{"formula": "AgHg intermetallic", "sg": "Pm-3m, #221", "xc": "GGA-PBEsol", "DOS near EF (about ±0.2 eV) [states/eV per atom]": 0.281, "avg. Fermi velocity vF [10⁵ m/s]": 12.93, "elastic constant C11 [GPa]": 91.66, "elastic constant C12 [GPa]": 92.19, "elastic constant C44 [GPa]": 37.35}
{"formula": "KLaNbRuO6", "sg": "F-43m, #216", "xc": "r²SCAN", "remark": "doubtful", "DOS near EF (about ±0.2 eV) [states/eV per atom]": 0.269, "spin polarization near EF [%]": -99.49, "highest spin magnetic moment among all atomic sites [Bohr magnetons]": 0.806}
{"formula": "Mo2AlC MAX phase", "xc": "GGA-PBE", "DOS near EF (about ±0.2 eV) [states/eV per atom]": 0.512}
{"formula": "MgCu2-type SrAl2", "xc": "LDA (VWN)", "DOS near EF (about ±0.2 eV) [states/eV per atom]": 0.496}
{"formula": "Ti2P4S", "sg": "P-6m2, #187", "xc": "LAK", "DOS near EF (about ±0.2 eV) [states/eV per atom]": 0.596}
{"formula": "Ti2MnFe intermetallic", "sg": "P4/mmm, #123", "case": "+2.25% biaxial strain in the (001) plane", "xc": "GGA-PBE", "DOS near EF (about ±0.2 eV) [states/eV per atom]": 0.634, "avg. Fermi velocity vF [10⁵ m/s]": 3.805, "spin polarization near EF [%]": -51.32, "highest spin magnetic moment among all atomic sites [Bohr magnetons]": 0.799, "strain-induced change in total energy [meV per atom]": 15.40, "average in-plane stress (tensile positive) [GPa]": 8.051}
{"formula": "PtNiAl2 intermetallic", "sg": "P21, #4", "case": "-1.6% biaxial strain in the (010) plane", "xc": "GGA-PBEsol", "DOS near EF (about ±0.2 eV) [states/eV per atom]": 0.218, "strain-induced change in total energy [meV per atom]": 7.167, "average in-plane stress (tensile positive) [GPa]": -5.451}
{"formula": "Sn3SSe2", "sg": "P-3m1", "case": "on the lattice of Pb3SSe2", "xc": "LDA (VWN)", "DOS near EF (about ±0.2 eV) [states/eV per atom]": 0.405}
{"formula": "Ga2Ru intermetallic", "sg": "P4/mmm, #123", "xc": "DFT-LDA", "DOS near EF (about ±0.2 eV) [states/eV per atom]": 0.349, "avg. Fermi velocity vF [10⁵ m/s]": 8.802}
{"formula": "Ni3CuAl4 intermetallic", "sg": "R-3m, #166", "case": "+2% biaxial strain in the (0001) plane", "xc": "r²SCAN", "DOS near EF (about ±0.2 eV) [states/eV per atom]": 0.332}
{"formula": "Zr4AgCu intermetallic", "sg": "C2/m, #12", "case": "+0.75% uniaxial strain along [010]", "xc": "GGA-PBEsol", "DOS near EF (about ±0.2 eV) [states/eV per atom]": 0.661, "strain-induced change in total energy [meV per atom]": 0.323, "uniaxial stress σ (positive in tension) [GPa]": 0.757}
{"formula": "SrCu4As2", "sg": "R-3m", "case": "-3% biaxial strain in the (0001) plane, other dimensions held", "xc": "GGA-PBEsol", "DOS near EF (about ±0.2 eV) [states/eV per atom]": 0.280, "strain-induced change in total energy [meV per atom]": 26.13, "average in-plane stress (tensile positive) [GPa]": -8.862}
{"formula": "CoAl", "sg": "P63/mmc", "xc": "GGA-PBE", "DOS near EF (about ±0.2 eV) [states/eV per atom]": 0.815, "avg. Fermi velocity vF [10⁵ m/s]": 3.473, "spin polarization near EF [%]": -37.44, "highest spin magnetic moment among all atomic sites [Bohr magnetons]": 0.681, "intraband plasma frequency ωp (isotropic average) [eV]": 5.319, "Drude plasma frequency for light polarized in the basal plane [eV]": 4.275}
{"formula": "titanium niobium nitride (Ti2NbN3)", "sg": "I4/mmm, #139", "case": "-1.2% biaxial strain in the (001) plane", "xc": "optB88-vdW", "DOS near EF (about ±0.2 eV) [states/eV per atom]": 0.415}
{"formula": "AlB2-type YB2", "sg": "P6/mmm, #191", "case": "+1.5% uniaxial strain along [1-100]", "xc": "rSCAN", "DOS near EF (about ±0.2 eV) [states/eV per atom]": 0.280, "avg. Fermi velocity vF [10⁵ m/s]": 6.565, "strain-induced change in total energy [meV per atom]": 2.833, "uniaxial stress σ (positive in tension) [GPa]": 5.027}
{"formula": "FeCoNi intermetallic", "sg": "P3m1, #156", "case": "+2.4% shear strain between [0001] and [1-100]", "xc": "RPBE", "DOS near EF (about ±0.2 eV) [states/eV per atom]": 1.193, "avg. Fermi velocity vF [10⁵ m/s]": 2.493, "spin polarization near EF [%]": -72.73, "highest spin magnetic moment among all atomic sites [Bohr magnetons]": 2.565}
{"formula": "gold indium telluride (AuInTe2)", "sg": "R-3m, #166", "xc": "r2SCAN+SOC", "DOS near EF (about ±0.2 eV) [states/eV per atom]": 0.521, "avg. Fermi velocity vF [10⁵ m/s]": 7.132}
{"formula": "TaW2Mo2 intermetallic", "sg": "I4/mmm, #139", "xc": "PBE+SOC", "DOS near EF (about ±0.2 eV) [states/eV per atom]": 0.371}
{"formula": "Ag", "sg": "Im-3m, #229", "xc": "GGA-PBE", "DOS near EF (about ±0.2 eV) [states/eV per atom]": 0.283, "avg. Fermi velocity vF [10⁵ m/s]": 13.78}
{"formula": "Ag2CuAl intermetallic", "sg": "P4/mmm, #123", "case": "at 4 GPa", "xc": "GGA-PBEsol", "DOS near EF (about ±0.2 eV) [states/eV per atom]": 0.281, "avg. Fermi velocity vF [10⁵ m/s]": 11.08}
{"formula": "Pd", "sg": "Fm-3m", "case": "+1% uniaxial strain along [111], other dimensions held", "xc": "DFT-LDA", "DOS near EF (about ±0.2 eV) [states/eV per atom]": 2.167, "avg. Fermi velocity vF [10⁵ m/s]": 2.942}
{"formula": "MnCoSeTe", "case": "ultrathin sheet", "xc": "GGA-PBE", "remark": "doubtful", "DOS near EF (about ±0.2 eV) [states/eV per atom]": 0.910, "spin polarization near EF [%]": 27.79, "highest spin magnetic moment among all atomic sites [Bohr magnetons]": 2.990}
{"formula": "VW4C5", "sg": "P-6m2", "xc": "DFT-LDA", "DOS near EF (about ±0.2 eV) [states/eV per atom]": 0.318}
{"formula": "TiSiCSn", "sg": "P3m1, #156", "xc": "GGA-PBE", "DOS near EF (about ±0.2 eV) [states/eV per atom]": 0.780, "avg. Fermi velocity vF [10⁵ m/s]": 1.878, "spin polarization near EF [%]": 9.72, "highest spin magnetic moment among all atomic sites [Bohr magnetons]": 0.172}
{"formula": "RuFe2Ni", "sg": "P4/mmm", "xc": "GGA-PBEsol", "DOS near EF (about ±0.2 eV) [states/eV per atom]": 1.201, "avg. Fermi velocity vF [10⁵ m/s]": 2.298, "spin polarization near EF [%]": -11.18, "highest spin magnetic moment among all atomic sites [Bohr magnetons]": 2.233}
{"formula": "MnP-type ZrTe", "sg": "Pnma, #62", "case": "+1% uniaxial strain along [100], other dimensions held", "xc": "GGA-PBE", "DOS near EF (about ±0.2 eV) [states/eV per atom]": 0.404, "strain-induced change in total energy [meV per atom]": 0.698, "uniaxial stress σ (positive in tension) [GPa]": 1.232}
{"formula": "vanadium niobium oxide (VNbO4)", "sg": "Cmmm, #65", "case": "at 16 GPa", "xc": "GGA-PBE", "DOS near EF (about ±0.2 eV) [states/eV per atom]": 0.525, "spin polarization near EF [%]": 80.67, "highest spin magnetic moment among all atomic sites [Bohr magnetons]": 1.375}
{"formula": "Hf2HF", "sg": "P-4m2, #115", "case": "at 6 GPa", "xc": "GGA-PBEsol", "DOS near EF (about ±0.2 eV) [states/eV per atom]": 0.476, "avg. Fermi velocity vF [10⁵ m/s]": 3.574}
{"formula": "D03 Fe3Ga", "xc": "GGA-PBEsol", "DOS near EF (about ±0.2 eV) [states/eV per atom]": 0.936, "avg. Fermi velocity vF [10⁵ m/s]": 2.530, "spin polarization near EF [%]": -43.46, "highest spin magnetic moment among all atomic sites [Bohr magnetons]": 2.434, "experiment": "ordered moment 2.18 μB (for Fe, 298 K, site D)"}
{"formula": "lanthanum ruthenium aluminum oxide (La2RuAlO6)", "sg": "I4/m, #87", "case": "+1% biaxial strain in the (001) plane, other dimensions held", "xc": "GGA-PBEsol", "DOS near EF (about ±0.2 eV) [states/eV per atom]": 0.432, "spin polarization near EF [%]": -86.14, "highest spin magnetic moment among all atomic sites [Bohr magnetons]": 0.545, "strain-induced change in total energy [meV per atom]": 3.035, "average in-plane stress (tensile positive) [GPa]": 4.198}
{"formula": "HfAuGa intermetallic", "sg": "P-6m2, #187", "case": "+3% biaxial strain in the (0001) plane", "xc": "revPBE", "DOS near EF (about ±0.2 eV) [states/eV per atom]": 0.465}
{"formula": "Pt2Al intermetallic", "sg": "P63/mmc, #194", "xc": "DFT-LDA", "DOS near EF (about ±0.2 eV) [states/eV per atom]": 0.337}